PbBaO3 (Imma, orthorhombic), started as Imma
functional: PBEsol
calculated electronic band gap: 0.25 eV

MnBa3P3 (Cmce, orthorhombic)
functional: PBE
V/N: 30.3 Å^3/atom

TiHf3O8 (I-42m, tetragonal), +2.4% uniaxial strain along [110]
functional: GLLB-SC
remark: doubtful
effective mass of electrons: 3.47 m_e

GeBiSbTe4, sheet, +3% biaxial strain in its plane
functional: WC
remark: doubtful
VBM depth below vacuum: 4.83 eV